4H-silicon carbide in P6<sub>3</sub>mc, pair made of substitutional vanadium on the silicon site and substitutional aluminum on the silicon site, 4H polytype, charge -1, spin 1/2, on the hexagonal site of Si and the quasi-cubic site of Si, about Cs symmetry, nucleus: Si with 4 C at 1.85 to 1.90 Å, 3.11 Å from the atom with the most spin, mean of 2 alike / r2SCAN on HSE06 geometries (remark: the isotropic part lacks core polarization) / isotropic hyperfine constant a(²⁹Si) -28.5 MHz / anisotropic HF interaction constant b for ²⁹Si (defined by A∥ = a + 2b) -1.80 MHz